DFT results

Formula	System	Functional	Remark	Initial-state ΔBE(Ga 1s) vs. the Ga mean in the defect-free film [eV]	Initial-state contribution to the Ga 1s binding energy shift, referenced to the same atom with no defect present [eV]
InGaZnO4 in the amorphous state	Ga atom (bonded to 4 O; 3.05 Å from the defect) at interstitial H (charge +1; as a hydroxyl; nearest metals In at 2.4 Å, In at 2.6 Å, Ga at 2.9 Å, In at 3.0 Å and Ga at 3.1 Å)	r²SCAN	not checked against measurements; a learned potential made the glass; without the cell's charged background, about 0.2 eV higher per unit of positive charge; with the core hole its sign may differ	0.28	0.13